First-principles data

Q: What does HISS give for N at the O site near the SiO2-on-Al0.25Ga0.75N polar-face interfaces (interface 2, Al0.25Ga0.75N (000-1) (N face)/amorphous SiO2, d = 1.2 Å into the SiO2, site bonded to 2 Si atoms) (remark: one site in one model; a metastable level in HSE06; includes a wider rearrangement of the stack; not converged with the cell's size; the same calculation in HSE06 missed its lab check)?
A: The defect transition level (+1/0) above EV of Al0.25Ga0.75N is 3.19 eV.